First-principles data

Compound  Symmetry  Method  R2SCAN gap with the coupling [eV]
InBF₄  Pnma  r2SCAN + spin-orbit coupling  4.64
FrPH  P1  r2SCAN + spin-orbit coupling  1.93
Sr₃Pb₃SnS₈  R3̄m  r2SCAN + spin-orbit coupling  0.88
C4H2O4Pb  P21/c  r2SCAN + spin-orbit coupling  3.36
NaLi2YAs2  P-3m1  r2SCAN + spin-orbit coupling  0.64
RbTl₃Br₄  Cmmm  r2SCAN + spin-orbit coupling  2.39
Na2AgAsO4  Pmn21  r2SCAN + spin-orbit coupling  2.00
CsTa₂(P₃O₁₀)(PO₄)₂  P1̄  r2SCAN + spin-orbit coupling  3.43
Pb₄RhSb₃O₁₃  R3m  r2SCAN + spin-orbit coupling  0.24
Y₃AlO₆  Cmc2₁  r2SCAN + spin-orbit coupling  5.10
KNaCdO₂  C2/m  r2SCAN + spin-orbit coupling  1.21
Y₂CS  P6₃/mmc  r2SCAN + spin-orbit coupling  0.31
BaCa₃Te₄  P6₃/mmc  r2SCAN + spin-orbit coupling  1.54
RbSnAs  P3m1  r2SCAN + spin-orbit coupling  0.53
LaAlMoO₆  P312  r2SCAN + spin-orbit coupling  2.63
HgZnTe₂  Cm  r2SCAN + spin-orbit coupling  0.31